Simulation summary

SrSe(100) (Fm-3m) on PbSe(100) (Fm-3m) by r2SCAN+rVV10 with HSE06 band edges -> valence band offset (SrSe relative to PbSe) -1.15 eV, conduction band offset (SrSe relative to PbSe) 1.48 eV
MgO2H2(0001) (P-3m1) on Li2Te(111) (Fm-3m), lattice match 2 by r2SCAN+rVV10 with HSE06 band edges -> valence band offset (MgO2H2 relative to Li2Te) -3.31 eV, conduction band offset (MgO2H2 relative to Li2Te) 0.314 eV
R-3m YOF(0001) on Fm-3m CaO(100) by r2SCAN+rVV10 with HSE06 band edges -> valence band offset (YOF relative to CaO) -1.64 eV, conduction band offset (YOF relative to CaO) -0.297 eV
CdSe(11-20) (P63mc) on HfO2(001) (P42/nmc) by r2SCAN+rVV10 with HSE06 band edges -> valence band offset (CdSe relative to HfO2) 2.39 eV, conduction band offset (CdSe relative to HfO2) -2.46 eV